formula  symmetry  theory  remark  result  experimental value
Hf2ZrN4  C2/m, no. 12  DFT (r2SCAN)  doubtful: two programs disagree under PBEsol  hole mass (harmonic mean over directions) 0.679 m_e  -
wurtzite SiC  -  AM05  -  calculated smallest direct gap 3.897 eV  SiC (3C, F-43m): smallest direct gap 6.0 eV (298 K)
ScPt2In  P63/mmc  PET-OMat-S (machine-learned potential)  -  bulk modulus 134 GPa  -
Ir2RhCo2  Cmcm, no. 63  optB88-vdW  -  density of states within about 0.4 eV of the Fermi level 1.394 states/eV per atom; spin polarisation near the Fermi level -3.26 %; largest spin moment on one atom 0.887 μB  -
BaCaAlAu2  I-4m2  PET-OMAD-S (machine-learned potential)  -  formation energy -0.57 eV/atom  -
Ca4TeSIBr  P2/m, no. 10  hybrid DFT (HSE06)  -  formation energy -1.60 eV/atom  -
GaTaO4  C2/m  DFT (r2SCAN)  doubtful  mean electron effective mass 1.50 m_e  -
Sr2Lu2AgAuS6  Amm2, no. 38  DFT (r2SCAN)  -  hole mass (harmonic mean over directions) 0.656 m_e; highest zone-centre vibration of the computed cell 316.9 cm⁻¹; energy of mixing from SrLuAuS3 and SrLuAgS3 in the Cmcm structure -0.786 meV/atom  -